Simulation summary

hydroxylated monoclinic HfO2(001), with 7.6 bridging OH per nm², F atom (bonded to Hf of the surface; accepting an H bond from O) of reacted XeF2 (split into Xe (with no bond to the surface) and 2 × F (on Hf)), coverage 0.95 per nm²
functional: PBEsol ΔSCF on r2SCAN+rVV10 geometries
remark: not checked against measurements; other products may be lower
F 1s binding energy shift relative to F bonded to Xe in gas-phase XeF2: -2.98 eV